DFT results

Crystal  Space group  Case  Theory  Remark  Directionally averaged hole effective mass (harmonic mean) [m0]
HgMg4Se2Te3  R3m  -  DFT (PBEsol)  -  0.229
Ca5P8  C2/m  +2% biaxial strain in the (001) plane, other dimensions held  MVS  -  0.772
C6H4Br2S  P21/c  at 0.5 GPa  r²SCAN+D3(BJ)  -  2.177
KYbO2  R-3m, rhombohedral  on the lattice of RbYbO2  DFT (r2SCAN)  doubtful  1.008